compound & symmetry & system & method & remark & result \\
\hline
monoclinic HfO2 & P21/c, no. 14 & La at the Hf position (LaHf), lowest-energy configuration for each charge state & DFT-HSE06 & the supercell may bias an open shell's anisotropy; not checked against measurements & transition level above the valence band top at a hydrostatic volume change of -1.5% (0/-1) 0.765 eV; transition level above the valence band top at a hydrostatic volume change of +1.5% (0/-1) 0.750 eV; transition level above the valence band top at -2% biaxial strain in the (001) plane (0/-1) 0.856 eV; transition level above the valence band top at +2% biaxial strain in the (001) plane (0/-1) 0.661 eV; transition level above the valence band top at -1% strain under uniaxial stress along [100] (0/-1) 0.818 eV; transition level above the valence band top at +1% strain under uniaxial stress along [100] (0/-1) 0.677 eV \\
cubic Y2O3 & - & F at the O position complexed with F at the O position (FO–FO), lowest-energy configuration for each charge state & DFT-HSE06 & the pair may not be bound; its two charges lie on unlike sites or axes; not checked against measurements & transition level above the valence band top at a hydrostatic volume change of -1.5% (+2/0) 4.726 eV; transition level above the valence band top at a hydrostatic volume change of +1.5% (+2/0) 4.690 eV; transition level above the valence band top at -2% biaxial strain in the (001) plane in the most favourable orientation (+2/0) 4.710 eV; transition level above the valence band top at +2% biaxial strain in the (001) plane in the most favourable orientation (+2/0) 4.638 eV; transition level above the valence band top at -1% strain under uniaxial stress along [110] in the most favourable orientation (+2/0) 4.707 eV; transition level above the valence band top at +1% strain under uniaxial stress along [110] in the most favourable orientation (+2/0) 4.694 eV \\